Compound, Symmetry, Method, Result
Sr6TiRu2O12, C2/m, r2SCAN meta-GGA, stiffness coefficient c46 0.0 GPa
LaYSi3, Cmcm, r2SCAN meta-GGA, stiffness coefficient c44 38.0 GPa; stiffness coefficient c55 84.7 GPa; stiffness coefficient c66 64.6 GPa